First-principles data

crystal & system & functional & remark & energy relative to O on the surface [eV] \\
\hline
C49-TiSi2(021), Si termination, with O in a subsurface interstitial site & axes a < c < b, the most weakly bound atom of an adsorbed layer of 4.9 O atoms/nm² (4 per cell), with the others left on the surface, most stable site up to 2.37 Å deep & RPBE on rescaled rev-vdW-DF2 geometries & the same calculation in rev-vdW-DF2 missed its lab check on pure metals; the real surface would probably be partly covered by its own adatoms & 1.97 \\
interstitial oxygen just below the Al/Ru-terminated (110) surface of RuAl & least strongly bound atom of the O adlayer (10.5 nm⁻², 8 per cell), lowest-energy site at a depth of up to 2.15 Å, other adatoms remaining on the surface & rev-vdW-DF2 & this method missed its lab check on pure metals & 0.74 \\
interstitial oxygen just below the Ni/Si-terminated (010) surface of NiSi & b < a < c, O adlayer at 10.4 nm⁻² (6/cell), most weakly held adatom, most stable subsurface site (≤ 2.15 Å), coadsorbed atoms left on the surface & BEEF-vdW on rescaled rev-vdW-DF2 geometries & the same calculation in rev-vdW-DF2 missed its lab check on pure metals; a whole plane shifted sideways, so it may depend on the slab's size; metastable, as a structure with another adatom moved lies lower & 1.36 \\